Simulation summary

crystal & symmetry & system & functional & result \\
\hline
RuO4 & C2/c & -0.75% biaxial strain in the (100) plane & r2SCAN+D3(BJ) & maximum first-shell Ru–neighbour separation r_max 1.689 Å; strain component in the direction normal to (100) 0.437 % \\
IrRu3 & Imm2 & (100) in-plane biaxial strain of +1.6% & PBEsol & maximum first-shell Ru–neighbour separation r_max 2.728 Å; strain component in the direction normal to (100) -0.921 % \\
Ru3Mo3P2 & Pm & 2 GPa & PBEsol & maximum first-shell Ru–neighbour separation r_max 2.954 Å; (V − V_0)/V_0 -0.801 % \\
NiCo3RuSi10 & Cm & -2% strain applied along the [010] axis & r²SCAN & maximum first-shell Ru–neighbour separation r_max 2.444 Å; strain averaged over the two transverse directions 0.727 % \\
SrRuO3 & Pnma & - & PBEsol & maximum first-shell Ru–neighbour separation r_max 1.985 Å \\
RuCoNi2Al5 & Pmm2 & - & PBEsol & maximum first-shell Ru–neighbour separation r_max 2.898 Å \\
RuB4 & Pnnm & 2 GPa & PBE & maximum first-shell Ru–neighbour separation r_max 2.351 Å; (V − V_0)/V_0 -0.774 % \\
RuWO4 & Cmmm & (010) in-plane biaxial strain of -1% & PBEsol & maximum first-shell Ru–neighbour separation r_max 1.991 Å; strain component in the direction normal to (010) 0.405 % \\